DFT results

Calculations on Ga3AsP2O12 (space group C2) with hybrid DFT (HSE06) (remark: doubtful: it includes the strain energy of another functional's geometry) yield a mixing enthalpy with respect to P3121 GaPO4 and P3121 GaAsO4 of 1.103 meV atom⁻¹.